formula  symmetry  functional  result
Si(SO4)2  C2/m, #12  r2SCAN+rVV10 shifted to the HSE06 gap  real part of the refractive index for E ∥ b at 589 nm 1.56; principal index of refraction at λ = 589 nm with vibration direction 18° from c 1.64; n (λ = 589 nm, E at 12° to a) 1.68
LiScOSe  I-4m2, #119  r2SCAN shifted to the HSE06 gap  index of refraction at 589 nm for light polarized perpendicular to the c-axis 2.41; index of refraction for c-polarized light (589 nm) 2.37
TlPb2YBr8  P2/m  r2SCAN shifted to the HSE06 gap with spin–orbit coupling  principal index of refraction at λ = 589 nm with vibration direction 16° from c 2.19; n (λ = 589 nm, E at 16° to a) 2.21; real part of the refractive index for E ∥ b at 589 nm 2.24
K3TcO4 (potassium technetium oxide)  Pmn21, #31  r2SCAN shifted to the HSE06 gap  a-axis refractive index at 589 nm 1.96; real part of the refractive index for E ∥ b at 589 nm 1.92; index of refraction for c-polarized light (589 nm) 1.85
BaYF6 (barium yttrium fluoride)  P-1, #2  r2SCAN shifted to the HSE06 gap  principal index of refraction at λ = 589 nm with vibration direction 17° from c 1.51; n (λ = 589 nm, E at 51° to a) 1.52; refractive index n at 16° from [010] (λ = 589 nm) 2.15
Li2ZrS3  C2/m  r2SCAN shifted to the HSE06 gap  refractive index n for 589 nm light polarised normal to (001) 2.67; real part of the refractive index for E ∥ b at 589 nm 2.88; a-axis refractive index at 589 nm 2.89
Sr2ZnBiAs  P21/m  r2SCAN shifted to the HSE06 gap with spin–orbit coupling  real part of the refractive index for E ∥ b at 589 nm 3.26; principal index of refraction at λ = 589 nm with vibration direction 31° from c 3.40; n (λ = 589 nm, E at 15° to a) 4.05
potassium tetrachloroplumbate(II)  Pbam, #55  r2SCAN shifted to the HSE06 gap with spin–orbit coupling  a-axis refractive index at 589 nm 1.81; real part of the refractive index for E ∥ b at 589 nm 1.84; index of refraction for c-polarized light (589 nm) 1.85
Ni3Fe4(PO4)6  P-1, #2  r2SCAN+U shifted to the HSE06 gap  n (λ = 589 nm, E at 54° to a) 1.87; refractive index n at 27° from [010] (λ = 589 nm) 1.90; principal index of refraction at λ = 589 nm with vibration direction 27° from c 1.93
CsUH2Br8  P-1, #2  r2SCAN+rVV10 shifted to the HSE06 gap  n (λ = 589 nm, E at 34° to a) 1.91; refractive index n at 31° from [010] (λ = 589 nm) 1.93; principal index of refraction at λ = 589 nm with vibration direction 36° from c 2.00
Pb2ThCl8 (lead thorium chloride)  Cm, #8  r2SCAN shifted to the HSE06 gap with spin–orbit coupling  refractive index n for 589 nm light polarised normal to (001) 2.03; a-axis refractive index at 589 nm 2.18; real part of the refractive index for E ∥ b at 589 nm 2.26
ZnMn3O7 (zinc manganese oxide)  R-3, #148  r2SCAN+U+rVV10 shifted to the HSE06 gap  index of refraction at 589 nm for light polarized perpendicular to the c-axis 2.60; index of refraction for c-polarized light (589 nm) 2.24
KLiZnCl4 (potassium lithium zinc chloride)  P21/m, #11  r2SCAN+rVV10 shifted to the HSE06 gap  real part of the refractive index for E ∥ b at 589 nm 1.67; n (λ = 589 nm, E at 9° to a) 1.69; index of refraction at 589 nm almost perpendicular to the ab-plane 1.70
LiSrP (lithium strontium phosphide)  P-6m2, #187  r2SCAN shifted to the HSE06 gap  index of refraction at 589 nm for light polarized perpendicular to the c-axis 3.04; index of refraction for c-polarized light (589 nm) 3.52
KBa2V2F11 (potassium barium vanadium fluoride)  C2/m, #12  r2SCAN+U shifted to the HSE06 gap  refractive index at 589 nm normal to the bc plane 1.47; real part of the refractive index for E ∥ b at 589 nm 1.49; index of refraction for c-polarized light (589 nm) 1.50
iron dibromide  Ibam, #72  r2SCAN+U+rVV10 shifted to the HSE06 gap  a-axis refractive index at 589 nm 1.89; real part of the refractive index for E ∥ b at 589 nm 1.93; index of refraction for c-polarized light (589 nm) 2.02